Computed values

symmetric [1-10] tilt grain boundary on the (112) plane of C11b MoSi2 containing Mg in place of Si, 1.22 solutes per nm² of boundary by DFT-PBEsol (remark: not checked against measurements) -> E_seg (best site, relative to the matching site in bulk MoSi2, negative if bound) -0.63 eV